Computed values

Hg2CdO6Se (space group P-1, no. 2) / r²SCAN / highest polar longitudinal frequency: 901 cm-1
SnCaGeO5 (space group C2/c, no. 15) / r²SCAN / highest polar longitudinal frequency: 838 cm-1
SnNaN (space group P63mc, no. 186) / r²SCAN and r²SCAN+rVV10 / highest polar longitudinal frequency: 540 cm-1
Zn3Mg2SeS4 (space group I-4m2, no. 119) / r²SCAN / highest polar longitudinal frequency: 406 cm-1
NiCu2O2 (space group C2/c, no. 15) / r²SCAN+U and PBEsol+U / highest polar longitudinal frequency: 676 cm-1
YSbO4 (space group P21/c) / r²SCAN / highest polar longitudinal frequency: 796 cm-1
GaNa3S3 (space group P21/c, no. 14) / r²SCAN / highest polar longitudinal frequency: 410 cm-1
LaSrSbTe (space group R3m, no. 160) / r²SCAN and r²SCAN+rVV10 / highest polar longitudinal frequency: 169 cm-1
GeP2Se6 (space group R3, no. 146) / r²SCAN and r²SCAN+rVV10 / highest polar longitudinal frequency: 471 cm-1
LaGaP2O8 (space group P-3, no. 147) / r²SCAN / highest polar longitudinal frequency: 1168 cm-1
PdF2 (space group P21/c, no. 14) / r²SCAN and r²SCAN+rVV10 / highest polar longitudinal frequency: 577 cm-1
BN (space group F-43m) / r²SCAN / highest polar longitudinal frequency: 1302 cm-1 [measured: zone-centre LO phonon = 1305 cm⁻¹ (cubic, zero-pressure intercept of linear pressure fit, Raman spectroscopy)]